VSi2 in P6222 (0.2 at.% excess Si) was studied in r²SCAN + dilute-defect thermodynamics (remark: this method missed its lab check on diffusion in compounds), where its effective activation energy for Si-vacancy-mediated diffusion in the basal plane at 300 °C (formation + migration) equals 3.82 eV and its Q_eff (E_f + E_m) for diffusion via Si interstitials, ⊥ c, 300 °C equals 4.37 eV. An Al atom (bonded to 2 C, and to O of the surface) of intact adsorbed AlMe3 on dehydrated amorphous SiO2 with strained, exposed Si sites and 1.4 free OH/nm² (coverage 0.69 per nm²) was studied in HSE06 ΔSCF on r²SCAN+rVV10 geometries (remark: its lab check passed, but had no case like this; one small patch, and a learned potential made the glass; the surface is metastable, as it has a lower form; partly dissociated, with a bond stretched by over 18%; its calibration, in a metal, may not carry over; at best metastable, as a reacted form is lower), where its Al 2p3/2 core-level binding energy (CLBE, from the surface's pre-adsorption vacuum level, aligned to one measured peak) equals 80.24 eV. Within r²SCAN + Landauer transport, the Σ7 (321)[-111] symmetric tilt grain boundary in fluorite CoSi2 (remark: this method missed its lab check on pure metals' clean boundaries) is found to have an areal resistance of 1.97 fΩ m², a mean electron reflection probability of 61.4 % and a Landauer conductance divided by cross-sectional area of 0.3111 ×10¹⁵ S/m². Within DFT (r2SCAN), InP in F-43m (in shear on (001) along [110], other stresses relaxed) is found to have a strain energy at 21% shear strain of 153.3 meV/atom, a strain energy at 24.5% shear strain of 203.4 meV/atom, a strain energy at 28% shear strain of 257.8 meV/atom, a strain energy at 31.5% shear strain of 314.3 meV/atom, a strain energy at 35% shear strain of 370.7 meV/atom and a strain energy at 38.5% shear strain of 429.3 meV/atom. Within r²SCAN+rVV10, a C atom (in C7H6O; bonded to 3 C) of reacted benzaldehyde (inserted into a surface Si-Si bond) on OH- and H-passivated Si(100)-2×1 (one of each per dimer, OH lining one side of the row and H the other) (coverage 0.85 per nm²) (remark: other products may be lower) is found to have a C-C bond length (min) of 1.39 Å, an upper end of the C–C bond-length range of 1.50 Å and a vertical offset Δz from the highest non-H atom of the pre-adsorption surface of 1.2 Å. the oxidative addition step Rh(acac)(CO) (g) + NH3 (g) → RhH(acac)(NH2)(CO) (g) (acac: acetylacetonate) was studied in PW6B95-D3(BJ)//ωB97X-D3(BJ) (remark: the same calculation in ωB97M-V missed its lab check on activation energies), where its singlet TS enthalpy relative to isolated reactants (T = 298 K) equals 5.1 kJ mol⁻¹. Within rev-vdW-DF2, the decomposition of surface-bound CH3NH2 to surface-bound CH3 and NH2 on aluminum-terminated Al3Ta(110) (remark: not checked against measurements) is found to have a reaction energy for separately adsorbed reactants and products of -0.82 eV. Within DFT (r2SCAN), cerium-doped tetragonal ZrO2 (space group P42/nmc) with clustered, neighbouring dopants occupying 12.5% of the cation sites (stress-free, Zr28Ce4O64 cell) is found to have a shortest pseudocubic lattice parameter of 5.137 Å, a pseudocubic lattice parameter b_pc, with a_pc ≤ b_pc ≤ c_pc of 5.137 Å and a length of the longest pseudocubic cell edge of 5.265 Å. a vacuum-separated ZrO2 (110) slab containing 8 cation layers and constructed from the monoclinic structure (space group P21/c) (with 1 H2O taken up on each face per 39 Å² cell) was studied in r²SCAN+rVV10 (remark: the same calculation in HSE06 missed its lab check; sensitive to the arrangement of H; the k-mesh can miss a band edge), where its IP (bulk VBM, average of both sides) equals 6.88 eV. Within LAK on r²SCAN geometries, an O atom (bonded to 2 Ga and 1 Zn; 2.84 Å from the defect) at an O vacancy (charge +2; the missing O was bonded to 2 In and 1 Ga; nearest metals In at 2.1 Å, In at 2.5 Å, Ga at 2.6 Å, Ga at 3.2 Å and Zn at 3.6 Å) in low-density a-InGaZnO4 model with ρ = 5.53 g·cm⁻³ (remark: such values missed their lab check; a learned potential made the glass; includes a lasting rearrangement of the glass) is found to have a ¹⁷O NMR quadrupolar coupling parameter C_Q of 3.60 MHz. Si on N's site next to a vacancy of N in beta-Si3N4 in P63/m (charge -3, spin 1/2, on the N site with 3 Si at a mean 1.74 Å and the N site with 3 Si at a mean 1.74 Å, about C1 symmetry, nucleus: Si with 4 N at 1.69 to 1.75 Å, 5.23 Å from the atom with the most spin) was studied in PBEsol on HSE06 geometries (remark: the isotropic part lacks core polarization), where its isotropic hyperfine interaction with the ²⁹Si nucleus equals -52.6 MHz and its anisotropic HF interaction constant b for ²⁹Si (defined by A∥ = a + 2b) equals -1.99 MHz. the aqueous cleavage of the Ti-N bond of Ti(NH2)3-NHTi(NH2)3 (a cluster model of a nitrogen-rich nitride of Ti) by HF (3 further explicit waters, etchant at 1 mol/L, a path on which the metal first binds the new group) was studied in ωB97M-V/SMD//B3LYP-D4 (remark: this method missed its lab check; the metal has fewer neighbors than in many solids, so may react far more easily than its film; the metal may hold too few waters; ωB97M-V's barriers on metals are below measured ones; forms with a further bridge, which can be much lower, were left out), where its in vacuo electronic energy contribution to the free energy of activation at 25 °C equals -5.8 kJ mol⁻¹, its implicit solvation contribution to the free energy barrier at 25 °C equals 58.5 kJ mol⁻¹, its ΔZPVE term in ΔG‡ (25 °C) equals -12.4 kJ mol⁻¹, its thermal enthalpy part of the Gibbs energy barrier at 25 °C equals 0.5 kJ mol⁻¹ and its −TΔS‡ at 25 °C equals -0.1 kJ mol⁻¹. the reaction Ti(CH3)2Cp2* → Ti(CH2)(CH3)Cp2* + H* on Al-terminated Al3Ti(110) was studied in rev-vdW-DF2 (remark: this method puts whole depositions too far uphill), where its reaction energy for separately adsorbed reactants and products equals -0.22 eV. Within rev-vdW-DF2, an adlayer of NH2 on Al/Ir-terminated IrAl(110) (1.02 nm² cell) is found to have a work function at a coverage of 1.0 per nm² of 4.77 eV, a Bader net charge per adsorbed species (mean) at 1.0/nm² of -0.59 e, a work function at a coverage of 3.9 per nm² of 3.84 eV, a Bader net charge per adsorbed species (mean) at 3.9/nm² of -0.62 e, a work function at a coverage of 5.9 per nm² of 3.21 eV and a Bader net charge per adsorbed species (mean) at 5.9/nm² of -0.63 e. Within RPBE//r²SCAN+rVV10, the ligand transfer F* + AlCl(CH3)2 → CH3* + AlFCl(CH3), which hands CH3 to a top Hf atom (originally bonded to 6 F) on amorphous-state HfOF2 (1.39 nm² cell) (remark: not checked against measurements; one site of one small amorphous model) is found to have an adsorption energy before reaction (negative if bound) of -0.46 eV, a ΔE_rxn (separated reactants → separated products) of 0.50 eV, an E(adsorbed products) − E(separated reactants) of -0.62 eV and a desorption energy of the product molecule of 1.12 eV. CN* on N/Ti-terminated TiN(100) (1.07 nm² cell) was studied in rev-vdW-DF2, where its work function at a coverage of 11.2 per nm² equals 9.00 eV and its Bader net charge per adsorbed species (mean) at 11.2/nm² equals -0.48 e. Ag(OH)(g) + e⁻ → Ag(g) + OH⁻(g) was studied in r²SCAN-D4//ωB97X-D3(BJ) (remark: not checked against measurements), where its thermodynamic energy threshold E_thr at 0 K equals 0.70 eV. Within hybrid DFT (HSE06), one added water molecule (whole or as two hydroxyls) in amorphous In-Ga oxide (In:Ga = 3:1) (at a site beside a void where it rests at charge 0 as two hydroxyls, with O bonded to In at 2.17 Å, In at 2.21 Å, In at 2.23 Å, and O bonded to Ga at 1.86 Å, Ga at 2.17 Å, Fermi level at the conduction band minimum, against water vapour) (remark: a learned potential made the glass; not checked against measurements, and a related check on crystals missed; without dispersion; one site in one model) is found to have an energy required to form the defect in charge state 0 of -0.41 eV. Within r²SCAN + a wind-force scattering model, the exchange of a host Si atom with a neighboring Si vacancy in IrSi in Pnma (2.71 Å jump with fractional vector -0.36, -0.5, -0.13) (remark: this method missed its lab check; the crystal distorts easily, so it may depend on the cell; may depend on the cell's size; its sign is often wrong in transition metals) is found to have a wind effective valence times resistivity, K, with the current parallel to the atomic jump (negative sign for a wind force along the electron flow) of 361 μΩ·cm, a product of wind effective charge and resistivity, K = ρZ*_wind, current along the a axis (negative if the atom is pushed with the electrons) of 202 μΩ·cm and an electron-wind coefficient K = Z*_wind ρ for current along b (negative for a push along the electron flow) of 622 μΩ·cm. the SiH2(OH)-SiH2OH + CH3CO3H reaction (aqueous Si-Si oxidation, cluster model of Si) (3 further explicit waters, etchant at 1 mol/L, multistep oxidation) was studied in r²SCAN-D4/SMD//B3LYP-D4 (remark: this method missed its lab check), where its Gibbs free energy of the reactant complex relative to the separated reactants at 25 °C equals 13.4 kJ mol⁻¹, its first transition-state Gibbs energy referenced to infinitely separated reactants (silicon–oxygen bond formation and 2 hydrogen transfers, 25 °C) equals 47.6 kJ mol⁻¹, its Gibbs free energy change for forming the intermediate adduct from the separated reactants at 25 °C equals 47.9 kJ mol⁻¹, its G(TS2) − G(separated reactants) at 25 °C (TS2: Si–O formation, Si–Si and O–O cleavage) equals 37.4 kJ mol⁻¹ and its ΔG of the product complex vs. separated reactants (25 °C) equals -553.2 kJ mol⁻¹. Within ωB97M-V//ωB97X-D3(BJ), the gas-phase dissociative ionization e⁻ + Hf(OEt)2 → Hf(OEt) + OEt⁺ (rearranged) + 2 e⁻ (remark: not checked against measurements) is found to have a thermodynamic energy threshold E_thr at 0 K of 11.38 eV. Within DFT (PBEsol), perovskite CaTiO3 with 1 Hf for Ti in 8 formula units (stress-free, space group P1, pseudocubic axes a ≤ b ≤ c, single domain at 0 K and fixed strain) (remark: the same calculation in r2SCAN+rVV10 missed its lab check; functionals disagree on how polar it is; the cell is polar, so this may be a frozen ferroelectric's response; r2SCAN+rVV10 overestimates undoped CaTiO3's permittivity) is found to have a smallest eigenvalue of the static dielectric tensor of 114, an intermediate principal static relative permittivity of 123 and a largest principal zero-frequency dielectric constant of 173. InGaZnO4 (R3m) with Hf on 25% of the Ga sites (3.1×10²¹ cm⁻³) (crystal with Ga and Zn in separate layers, periodic array of neutral dopants, at the undoped r2SCAN lattice, no spin-orbit coupling) was studied in TASK on r²SCAN geometries (remark: the same calculation in HSE06 missed its lab check), where its calculated ΔE_g on doping (host-like band edges) equals 0.108 eV. the intermediate in the aqueous cleavage of the Si-H bond of Si(SiH3)2(OH)-H (a cluster model of silicon) by HF (3 further explicit waters, etchant at 1 mol/L, associative path; at this point: adduct) was studied in B3LYP-D4/C-PCM, where its Si(central)–H(leaving) bond length equals 1.483 Å, its Si–F distance to the incoming group equals 1.943 Å and its angle between the newly formed bond and the leaving-group bond equals 84 deg. 2,2,6,6-tetramethyl-3,5-heptanedione (enol) adsorbed on amorphous Al2O3 with 7.2 OH per nm² (coverage 0.45 per nm², intact) was studied in RPBE-D3//r²SCAN+rVV10 (remark: not checked against measurements; one small patch, and a learned potential made the glass; the surface is metastable, as it has a lower form), where its adsorption energy, defined as E(adsorbate/surface) − E(surface) − E(free adsorbate) equals -1.29 eV. Within harmonic transition-state theory on RPBE//rev-vdW-DF2, the H-transfer step from adsorbed Mo(C2H5)Br3 to the Mo(110) surface, Mo(C2H5)Br3* → Mo(C2H4)Br3* + H* is found to have a log10 k_fwd (s⁻¹) at 200 °C of 5.5, a log10 k_fwd (s⁻¹) at 300 °C of 6.8, a log10 k_fwd (s⁻¹) at 400 °C of 7.7 and a lg(k_rev/s⁻¹) at 300 °C, site-normalised, unit coverages of 1.4. a single adsorbed molybdenum atom on (111)-oriented iridium strained 3% in biaxial tension was studied in RPBE (remark: not checked against measurements), where its lowest hopping diffusion barrier equals 0.605 eV. Within rev-vdW-DF2, the reaction RuO(Cp)* → RuO* + (Cp)* on Ru(0001) (remark: this method puts whole depositions too far uphill) is found to have a reaction energy for separately adsorbed reactants and products of -0.20 eV. Within hybrid DFT (HSE06), a Hg_{Hf} center in baddeleyite-type HfO2 (net spin 1 μB at charge +1 and 0 μB at charge 0) (remark: such values missed their lab check) is found to have a reorganisation energy λ for q = +1, starting at the q = 0 equilibrium geometry of 0.86 eV, a Huang–Rhys factor in charge state +1, starting from the geometry of charge state 0 of 48, an effective vibrational energy ħΩ of the charge +1 state along the +1/0 configuration coordinate of 13 meV, a reorganisation energy λ for q = 0, starting at the q = +1 equilibrium geometry of 1.25 eV, a Huang–Rhys factor in charge state 0, starting from the geometry of charge state +1 of 70 and an effective vibrational energy ħΩ of the charge 0 state along the +1/0 configuration coordinate of 15 meV. Within optB88-vdW//rev-vdW-DF2, the H-transfer step from adsorbed CH3CCH3 to the W(110) surface, CH3CCH3* → CH3CCH2* + H* (remark: not checked against measurements) is found to have a reaction energy for separately adsorbed reactants and products of -1.15 eV. dissociative ionization of gas-phase RhO3 by electron impact to give RhO2⁺ + O + 2e⁻ was studied in CCSD(T)//ωB97X-D3(BJ) (remark: not checked against measurements), where its thermodynamic energy threshold E_thr at 0 K equals 13.02 eV. D022 NbPd3 in I4/mmm was studied in hybrid DFT (HSE06) (remark: not checked against measurements), where its spin-summed Fermi surface area equals 20.8 Å⁻², its average Fermi velocity equals 6.89 ×10⁵ m/s and its electronic density of states at the Fermi energy, N(E_F) equals 0.319 states/(eV atom).